DFT results

Crystal & Space group & Case & Functional & Remark & Result \\
\hline
ZnF₂ (bulk) & P42/mnm & etch reaction ZnF2(s) + H2O(g) → ZnF(OH)(g) + HF(g) & HSE06-D3(BJ)//r2SCAN+rVV10 & only r2SCAN+rVV10 has a lab check's verdict & overall reaction energy per atom removed 2.86 eV \\
2H-molybdenum disulfide & P6₃/mmc, hexagonal & Cl(S)-V(Mo) complex, 2H stacking, cell parameters taken from experiment, defect charge -3 & DFT (r2SCAN) & - & Bader charge of S (mean over 2 atoms 3.5 Å from the defect's centre) -0.60 e; Bader charge of S (mean over 2 atoms 4.0 Å from the defect's centre) -0.65 e; Bader charge of Mo (mean over 2 atoms 4.1 Å from the defect's centre) 1.31 e \\
bare TiN(100) & - & surface Ti atom (bonded to H and 5 N; 0.1 Å below the adsorbate-free surface's top heavy atom) beside reacted SiH3Cl (split into SiH3 (on N and Ti) and Cl (on Ti)), coverage 0.86 per nm² & r2SCAN ΔSCF on r2SCAN+rVV10 geometries & its lab check passed, but had no case like this; its calibration, in a metal, may not carry over; other products may be lower & core-level Ti 2p3/2 binding energy (from the Fermi level, calibrated to one measured line) 454.68 eV \\
surface-hydroxylated α-Al₂O₃(0001) with bridge-bonded OH at an areal density of 15.3 nm⁻² & - & band of the Al-O stretch of OH bonded to two Al and Ru (2 modes per cell) at the reacting site after the step O-H* + Ru(EtCp)2 → O-Ru(EtCp)* + EtCpH, 1.4 nm² supercell & r2SCAN+rVV10 & the product may have lower forms; less sure, as it couples to atoms that were held & share of the named motion in the band 65 % \\
antipolar orthorhombic (Pbca) ZrO₂ doped with 12.5 cat.% Al, charge-compensated by oxygen vacancies on 3.12% of the O sites & - & in-plane lattice fixed to the polar phase's (001) plane at 0% biaxial strain, most stable orientation of this phase, one Zr₂₈Al₄O₆₂ special quasirandom structure & HSE06 on r2SCAN+rVV10 geometries & not checked against measurements & computed band gap (counting any defect levels) 4.98 eV \\
bare hexagonal La₂O₃(0001) & - & band of the antisymmetric La-O stretch of O bonded to Hf and three La (one mode per cell) at the reacting site after the step HfCl4 → HfCl3* + Cl*, 1.2 nm² supercell & r2SCAN+rVV10 & not checked against measurements; other bonds also changed, which the equation doesn't show; the product may have lower forms; less sure, as it couples to atoms that were held & infrared intensity (per cell, field normal to the surface) 5.4 km/mol \\
Si–Si bond rupture in aqueous medium with HF as the etching species (silicon represented by the cluster Si(OH)₃–SiF₃) & - & with 3 extra explicit water molecules and 1 M etchant, via an associative route & ωB97M-V/SMD//B3LYP-D4 & this method missed its lab check; in ωB97M-V/SMD it lies below a neighboring minimum, so is no barrier from that side & Gibbs energy of the third transition state relative to the separated reactants (H transfer, 25 °C) -5.2 kJ/mol \\
an O vacancy with 2 N in place of 2 O beside it near the interface of amorphous HfO2 on amorphous SiO2 & - & 0.3 Å into the amorphous HfO2 from interface 1 & TASK & one site in one model; involves a charge at which two N have bonded as N2 or its anion; the defect moves or rebonds away from this site; includes a wider rearrangement of the stack; an unsure charge correction; the same calculation in HSE06 missed its lab check & transition level above valence band of amorphous HfO2 (+4/0) 1.63 eV \\
Mg- and Ta-codoped o-Hf₀.₅Zr₀.₅O₂ (Pca2₁), Mg at 3.12% and Ta at 6.25% of the cation sublattice & - & cell relaxed to zero stress, single Zr₁₅Hf₁₄Ta₂MgO₆₄ SQS, lowest-energy polarization inversion path found with no imposed uniformity, 32 f.u. & DFT-LDA & not checked against measurements & switching barrier 49.3 meV per formula unit \\
gas-phase ligand-exchange reaction RuHF₄ + AlH₃ → RuH₂F₃ + AlH₂F & - & - & PW6B95-D3(BJ)//ωB97X-D3(BJ) & not checked against measurements; a species has a lower, rearranged form; a species is a high-lying doublet, not what would really form & reaction enthalpy at 298 K -96.0 kJ/mol \\
monolayer GaInSe₃ in the α-In₂Se₃ structure with atomic sequence Se–Ga–Se–In–Se from bottom to top & - & top-tetrahedral reversed form strained to the lattice of the bottom-tetrahedral polar form & DFT-LDA & not checked against measurements & energy relative to the polar form 357.70 meV per 5-atom cell; electrostatic potential step (vacuum above minus below) 1.087 V \\
clean Ir(111) & - & band of the bend of CH bonded to two C, Ir and Ru (the 2nd highest in wavenumber of 3 such; one mode per cell) at the reacting site after the step Ru(EtCp)2 → C14H17Ru* + H* (Ru(EtCp)2 dissociates at a C-H bond of an ethyl's CH3), 1.0 nm² supercell & r2SCAN+rVV10 & such values missed their lab check in r2SCAN+rVV10; the product may have lower forms & harmonic wavenumber 965 cm-1 \\
surface decomposition of Al(CH₃)₂Cl* to Al(CH₃)₂* + Cl* on the Al termination of Ni₂Al₃(101̄1) & - & - & RPBE//rev-vdW-DF2 & this method puts whole depositions too far uphill & reaction energy (each species adsorbed separately) -0.14 eV \\
aqueous protolysis reaction [Ce(C₂H₅NO₂)(OH)(H₂O)₅]³⁺ ⇄ [CeO(C₂H₅NO₂)(H₂O)₅]²⁺ + H⁺ & - & ligand, in any protonation state: glycinate & PBE0-D3(BJ)/SMD//B3LYP-D4 with 12 explicit outer waters & the same calculation in ωB97M-V/SMD missed its lab check; the method's mean absolute error on like measurements is 2.2 log units; a species may have a lower form & pKa at 25 °C -2.5 \\
hexagonal molybdenum phosphide (MoP) & P6̄m2, hexagonal & freestanding (0001) thin film (t = 3.02 nm), 19 atomic planes, Mo termination on each side, ordered H adsorption on the top surface at 5.5 atoms nm⁻² & DFT (r2SCAN) & this method missed its lab check on elements' work functions & work function (mean of the top and bottom faces) 4.13 eV \\
SiH₄ adsorbed on the CH₂CHCH₂-precovered (1.7 nm⁻²), Ni/Si-terminated NiSi(111) surface & - & 1.16 nm² surface supercell & r2SCAN+rVV10//rev-vdW-DF2 & the same calculation in rev-vdW-DF2 missed its lab check on clean surfaces; it may split as it lands; it binds differently on the clean surface & change in adsorption energy from the clean surface (positive if weaker) -0.14 eV \\
Si₀.₅Ge₀.₅(100) with coadsorbed OH (on every dimer Si) and H (on every dimer Ge) in an alternating-side pattern along the row & - & etch step (*GeH)(*Si)2Si(OH) + H2O(g) + H2O(g) → (*GeH)(*Si)Si(OH)2 + *SiH + H2O(g) (H2O breaking the Si-Si back bond, with a second H2O as the proton's relay), Si site with initial bond lengths Si–O 1.66 Å, Si–Si 2.35 and 2.36 Å, Si–Ge 2.47 Å, cleavage of the 2.36 Å bond, 1.22 nm² surface cell & r2SCAN+rVV10 & this method missed its lab check on barriers; one random arrangement of the alloy & activation barrier (from the adsorbed state) 1.80 eV; transition-state energy (relative to the separated reactants) 0.45 eV; reverse barrier (from the adsorbed products) 1.76 eV \\
gas-phase ligand-exchange reaction SiH₂ClCH₃ + BH₃ → SiH₃Cl + BH₂CH₃ & - & - & transition-state theory with Eckart tunneling on ωB97M-V//ωB97X-D3(BJ) & not checked against measurements & log10 of the rate constant in cm³ molecule⁻¹ s⁻¹ (100 °C, high-pressure limit) -22.2; log10 of the rate constant in cm³ molecule⁻¹ s⁻¹ (200 °C, high-pressure limit) -20.5; log10 of the rate constant in cm³ molecule⁻¹ s⁻¹ (300 °C, high-pressure limit) -19.3; log10 of the rate constant in cm³ molecule⁻¹ s⁻¹ (400 °C, high-pressure limit) -18.5 \\
clean Al(111) & - & ordered monolayer of the carboxylic acid C9H18O2 (R-COOH → RCOO* + ½ H2, R = octyl) & r2SCAN+rVV10 on rev-vdW-DF2 geometries & not checked against measurements; a thicker slab binds a little more weakly; a small difference, which magnifies errors & reaction energy per added molecule (on going from 3.63 to 4.15 per nm², negative if favourable) -2.4 eV; reaction energy per added molecule (on going from 4.15 to 4.84 per nm², negative if favourable) -2.3 eV \\
HfO₂ with the monoclinic P21/c structure, Gd acceptors on 12.5% of the cation sublattice, O-site vacancies (3.12%) providing charge compensation & - & in-plane lattice fixed to the polar phase's (001) plane at +2% biaxial strain, most stable orientation of this phase, one Hf₂₈Gd₄O₆₂ special quasirandom structure & DFT-LDA & not checked against measurements & energy relative to the polar Pca21 film -49.2 meV per formula unit \\
monoclinic HfO2 & P21/c & C on O's site next to W on Hf's site, charge -2, spin 1, on the O site with 4 Hf at a mean 2.20 Å, about C1 symmetry, nucleus: Hf with 6 O at 2.08 to 2.27 Å and 1 C at 2.16 Å, 3.26 Å from the atom with the most spin & DD-PBE0 on HSE06 geometries & hardly checked against measurements for such a metal; the isotropic part lacks core polarization & isotropic ¹⁷⁷Hf hyperfine coupling a 22.4 MHz; axial ¹⁷⁷Hf hyperfine coupling b (A∥ = a + 2b) -0.58 MHz \\
TiF2 adsorbed on Al-terminated γ-TiAl(110) precovered with 17.5 Al per nm² & - & 1.37 nm² surface supercell & RPBE//rev-vdW-DF2 & the same calculation in rev-vdW-DF2 missed its lab check on clean surfaces & formation energy (against Ti(s), HF(g) and H2(g)) -3.13 eV \\
Ga dangling bond with three N back-bonds plus an added S atom near the interface between Si₃N₄ and the polar faces of GaN & - & at a depth of 0.6 Å in GaN, measured from interface 1 between its Ga face (0001) and Si₃N₄ & TASK & one site in one model; a metastable level in HSE06; a lower structure may be missing; the passivant also bonds to other atoms; the same calculation in HSE06 missed its lab check & transition level above valence band of GaN (0/-1) 1.00 eV \\
alpha-aluminum fluoride & - & Kᵢ center, optimal growth conditions for doping, K at -1.28 eV on a chemical-potential scale where the pure element is 0 & r2SCAN with HSE06 band edges & a lower state may be missing; not checked against measurements & formation energy with Fermi level at valence band top (charge +1) -4.96 eV; formation energy with Fermi level in mid gap 0.30 eV \\
the reaction Al(N(CH3)2)* → Al* + N(CH3)2* on Al-terminated D023-ZrAl3(110) & - & - & optB88-vdW//rev-vdW-DF2 & this method puts whole depositions too far uphill & reaction energy (each species adsorbed separately) -0.57 eV \\
amorphous gallium-zinc oxide (5:1 Ga:Zn) & - & O atom (neighbours Ga at 1.85 Å (which has 4 O), Ga at 1.92 Å (4 O), Ga at 1.97 Å (4 O); 1.42 Å from the defect) at an O vacancy (charge +2; the missing O was bonded to 3 Ga; nearest metals Ga at 2.0 Å, Ga at 2.2 Å, Ga at 2.2 Å, Ga at 3.1 Å and Ga at 3.6 Å) & LAK with a full core hole on r2SCAN geometries & such values missed their lab check; a learned potential made the glass & shift of the onset of the O K-edge absorption (relative to the same atom without the defect) -0.15 eV; shift of the centroid of the O K-edge absorption (relative to the same atom without the defect) -0.80 eV \\
gaseous GaCl2(hmds) & - & name: (bis(trimethylsilyl)amido)dichlorogallium & ωB97M-V//ωB97X-D3(BJ) & not checked against measurements & adiabatic ionization energy 8.44 eV; adiabatic electron affinity 1.44 eV; anion vertical detachment energy 2.91 eV \\
initially bare Ag(111), after adsorbing 20.8 H per nm² & - & removal of one surface atom as AgH(g), 0.86 nm² cell & rev-vdW-DF2//r2SCAN+rVV10 & not checked against measurements; a rebuilt layer, which a real surface needn't reach; an upper bound & removal energy (at the easiest site found, with any ligands taken from the surface) 2.52 eV \\
F/NH-terminated β-Si₃N₄(0001) (6.0 F/nm², 6.0 NH/nm²) & - & ligand transfer F* + SiCl(CH3)3 → Cl* + SiF(CH3)3, which hands Cl to a top Si atom (originally bonded to 3 N and 1 F), surface unit cell of 1.50 nm² & transition-state theory on ωB97M-V//r2SCAN+rVV10 & r2SCAN+rVV10 missed its lab check on barriers & log10 of the rate of crossing the barrier in s⁻¹ (from the gas at 1 Torr, per free site, 150 °C) -24.0; log10 of the rate of crossing the barrier in s⁻¹ (from the gas at 1 Torr, per free site, 250 °C) -19.5; log10 of the rate of crossing the barrier in s⁻¹ (from the gas at 1 Torr, per free site, 350 °C) -16.4; log10 of the rate constant of crossing the barrier in s⁻¹ (from the adsorbed state, 150 °C) -17.7; log10 of the rate constant of crossing the barrier in s⁻¹ (from the adsorbed state, 250 °C) -12.2; log10 of the rate constant of crossing the barrier in s⁻¹ (from the adsorbed state, 350 °C) -8.5 \\
Y- and V-codoped o-Hf₀.₅Zr₀.₅O₂ (Pca2₁), Y at 9.38% and V at 9.38% of the cation sublattice & - & cell relaxed to zero stress, single Hf₁₃Zr₁₃Y₃V₃O₆₄ SQS, lowest-energy polarization inversion path found with no imposed uniformity, 32 f.u. & DFT (PBEsol) & not checked against measurements; the polar phase is strongly distorted; the path passes a structure below both polar states & switching barrier 15.1 meV per formula unit \\
amorphous indium-zinc oxide (2:1 In:Zn) & - & In atom (neighbours O at 2.04, 2.09, 2.15 and 2.38 Å; H at 1.80 Å; nearest metal In at 3.29 Å; 1.68 Å from the defect) at an O vacancy holding one H (charge +1; as H on metal; the missing O was bonded to 3 In; nearest metals In at 1.7 Å, In at 2.0 Å, In at 3.3 Å, Zn at 3.5 Å and In at 3.6 Å) & DFT (r2SCAN) & not checked against measurements; a learned potential made the glass; includes a lasting rearrangement of the glass; without the cell's charged background, about 0.2 eV higher per unit of positive charge; with the core hole its sign may differ & initial-state In 1s binding-energy shift (relative to its element's mean in the defect-free film) 0.06 eV; initial-state In 1s binding-energy shift (relative to the same atom without the defect) 0.29 eV \\
wurtzite ZnO with Na on 8.33% of the cation sites and B on 8.33% of the cation sites & - & stress-free, one quasi-random Zn40Na4B4O48 cell, single domain & hybrid DFT (HSE06) & not checked against measurements & elastic constant C11 170 GPa; elastic constant C12 93 GPa; elastic constant C13 86 GPa; elastic constant C33 175 GPa; elastic constant C44 40 GPa \\